MS1 run on ferroelectric lithium metatantalate, +1.5% uniaxial strain parallel to [0001] finished: calculated band gap = 4.21 eV [experiment: unstrained LiTaO3 (R3c): band gap = 4.7 eV]
GGA-PBEsol run on monoclinic La2Y2PSbBi2 (P2/m), ε_biax = -2.4% in the (100) plane finished: calculated band gap = 0.00 eV
HSE run on orthorhombic BaSr3S4 (Cmmm) finished: calculated band gap = 3.32 eV
HSE run on monoclinic BeCu2BrCl3 (Cm) finished: calculated band gap = 3.85 eV